Computed values

We ran r2SCAN on a (212) slab of Al2GaTi (No. 123) and found that its specific surface energy is 1.19 J m⁻². We ran the study of a defect (r2SCAN, against HSE06's band edges) on a chlorine interstitial (Cl_i) in Ag4CdGe2S7 (No. 9) and found that its E_form (mid-gap Fermi level, growth conditions favoring the defect) is 1.79 eV and its formation energy of the interstitial with the Fermi level at midgap, referenced to the pure element is 0.59 eV. When As2BaNi (No. 63) is calculated with r2SCAN, the crystallographic density Dx is 6.64 g cm⁻³, the formation energy ΔEcp relative to the most competing phases is 33 meV/atom, the cohesive energy per atom is 3.91 eV per atom and the Fermi-level density of states is 0.36 per eV per atom. When Ba4O12TiZr3 (No. 107) is calculated with r2SCAN, the O vacancy formation energy E_vac at the surface is 5.62 eV.